Task: estimate the PBEsol on HSE06 geometries result for a silicon–oxygen divacancy in quartz (silica) [P3_221, No. 154] (charge +1, spin 1/2, about C1 symmetry, nucleus: O with 2 Si at 1.59 to 1.64 Å, 3.52 Å from the atom with the most spin) (remark: this charge is never the stable one).
Answer: isotropic hyperfine interaction with the oxygen-17 nucleus -4.08 MHz, anisotropic ¹⁷O hyperfine coupling constant b (A∥ = a + 2b) -9.59 MHz, C_Q(¹⁷O) -4.81 MHz and Voronoi spin population of the atom 0.055 electrons

Q: What does HSE give for N replacing O in ferroelectric orthorhombic hafnium oxide (charge 0, spin 1/2, on the O site with 3 Hf at a mean 2.10 Å, about C1 symmetry, nucleus: O with 4 Hf at 2.13 to 2.24 Å, 2.78 Å from the atom with the most spin) (remark: the electron may be partly the host's own)?
A: The isotropic hyperfine interaction with the oxygen-17 nucleus is -10.7 MHz, the anisotropic ¹⁷O hyperfine coupling constant b (A∥ = a + 2b) is -4.19 MHz, the C_Q(¹⁷O) is -1.54 MHz, the electric field gradient asymmetry parameter is 0.32, the Voronoi spin population of the atom is 0.025 electrons and the s-projected spin magnetization within the atom's PAW sphere is 0.001 electrons.